Crystal & Case & Theory & Remark & Result \\
\hline
gas-phase ligand exchange Rh(C2H4)2Cp + AlCl3 → Rh(C2H4)2Cl + AlCpCl2 & - & PW6B95-D3(BJ)//ωB97X-D3(BJ) & not checked against measurements; a lower saddle may exist & enthalpy change at 298 K from the separated reactants to the singlet activated complex of step 1 of 2 0.0 kJ mol⁻¹ \\
Ru(EtCp)2 adsorbed on Ir(111), with a quarter layer of O in fcc hollows (2×2) & associative (non-dissociative) adsorption at 0.98 nm⁻² & vdW-DF2 & not checked against measurements; partly dissociated, with a bond stretched by over 18% & adsorption energy, negative when adsorption is favourable -1.09 eV \\
B₂H₆ + clean bixbyite In₂O₃(111) system & associative (non-dissociative) adsorption at 0.56 nm⁻² & r2SCAN+rVV10 & at best metastable, as a reacted form is lower in r2SCAN+rVV10 & substrate deformation energy E_def,sub 0.02 eV; E_def(adsorbate) 0.03 eV; interaction energy of adsorbate and substrate frozen in their adsorbed geometries -0.66 eV; non-local van der Waals contribution to the adsorption energy -0.23 eV \\
gas-phase negative ion formation via e⁻ + AlCl₃ → AlCl₂⁻ + Cl & - & ωB97M-V//ωB97X-D3(BJ) & not checked against measurements & thermochemical onset at 0 K 2.58 eV \\
BCl3 adsorbed on β-Si3N4(0001) with 6.0 F and 6.0 NH per nm² & coverage 0.67 per nm², intact & r2SCAN+rVV10 & - & q_ads (Bader, net) 0.03 e; adsorption-induced vacuum level shift -0.05 eV \\
bare amorphous HfO2 & etch step NF3(g) → 2 F (each on 1 Hf) + NF (on 1 O) (NF3 breaking its N-F bond), 1.19 nm² cell & rev-vdW-DF2//r2SCAN+rVV10 & not checked against measurements; one patch of a glass that a learned potential made & barrier height measured from the adsorbed state 0.00 eV; saddle-point energy relative to the separated reactants -0.42 eV; reverse barrier 4.27 eV; E_a,overall (largest rise from any state to a later one) 0.00 eV \\
CH₃C(C)CCH* dissociation into CH₃CC* and CHC* on Ru(0001) & - & optB88-vdW//rev-vdW-DF2 & not checked against measurements & ΔE of reaction with adsorbates at infinite separation 0.12 eV \\
gas-phase reaction MoOCl4 + SiF(OSiH3)3 → Mo(OSi(OSiH3)3)Cl4F & second reactant: a molecular model of a fluoride; surface modeled: silica & transition-state theory with Eckart tunneling on ωB97M-V//ωB97X-D3(BJ) & not checked against measurements & log10 of the ratio of reaction rate to collision rate at 100 °C in the high-pressure limit -25.1; log10 of the ratio of reaction rate to collision rate at 200 °C in the high-pressure limit -21.3; log10 of the ratio of reaction rate to collision rate at 300 °C in the high-pressure limit -18.8; log10 of the ratio of reaction rate to collision rate at 400 °C in the high-pressure limit -17.0 \\
a-SiO₂ with a surface OH coverage of 4.1 per nm² & reaction [C2H3O2]* + Ru(cymene)(chd) → [C2H3O2]Ru(cymene)* + chd (Ru(cymene)(chd) = (1,3-cyclohexadiene)(p-cymene)ruthenium) at a full inhibitor layer of acetic acid (bound by AcOH + OH* → C2H3O2* + H2O; 3.4 per nm²), lateral cell area 1.45 nm², under 10 Pa of gas & transition-state theory on HSE06-D3(BJ)//r2SCAN+rVV10 & not checked against measurements; from a constrained structure, not a true saddle; one patch of a glass that a learned potential made; the products lie above the transition state; the slab has a lower form; with estimated vibrations & log₁₀ of the net reaction rate per surface site (s⁻¹) at 150 °C, side reactions ignored -35.2; log₁₀ of the net reaction rate per surface site (s⁻¹) at 250 °C, side reactions ignored -28.5; log₁₀ of the net reaction rate per surface site (s⁻¹) at 350 °C, side reactions ignored -24.0 \\
elementary step acac* + H₂O* -> Hacac* + OH* on the Pt(111) surface & Hacac: acetylacetone (enol), acac: acetylacetonate & RPBE//rev-vdW-DF2 & not checked against measurements & ΔE of reaction with adsorbates at infinite separation 0.51 eV \\
TiCl₄(cr) & molecular crystal, space group P21/c, Z = 4 in the primitive cell & PBE0-D4//rev-vdW-DF2 & the same calculation in rev-vdW-DF2 missed its lab check on differences between like compounds; melting and decomposition are ignored & log₁₀[p_vap(-100 °C)/Pa] -2.6; log₁₀[p_vap(-50 °C)/Pa] 1.0; log₁₀[p_vap(0 °C)/Pa] 3.2; log₁₀[p_vap(25 °C)/Pa] 4.0; temperature giving 1 Torr saturation vapor pressure over the solid 246 K \\
a single Mo adatom on Co(0001) with Bi in a quarter of its top layer & - & RPBE & the adatom is metastable, as it's lower once it enters or rearranges the surface; the added element's arrangement is assumed & distance to the closest Co atom at the energetically most favorable site 2.32 Å; Δz from the clean surface's topmost atom, at the most stable binding site 0.52 Å; Bader charge at the lowest-energy site 0.26 e; adatom spin moment magnitude (Hirshfeld) at the preferred adsorption site 0.33 Bohr magnetons \\